Measurements on BaO (Fm-3m) find a zone-centre TO phonon of 146 cm⁻¹. With RPBE, we obtain for rocksalt barium oxide a TO phonon frequency at Γ of 48.3 1/cm.